DFT results

compound & space group & case & functional & density of states within about 0.4 eV of the Fermi level [states/eV per atom] \\
\hline
LaZnIn & P6₃mc & Ge replacing In, substituted fraction x = 1/8 & r²SCAN+SOC & 0.400 \\